Compound & Symmetry & System & Method & Frequency below which heat is carried (50%) [cm-1] & Frequency below which heat is carried (90%) [cm-1] \\
\hline
orthorhombic cesium neodymium cadmium telluride (CsNdCdTe$_{3}$) & Cmcm & calculated at 300 K & r²SCAN+rVV10 & 30 & 80 \\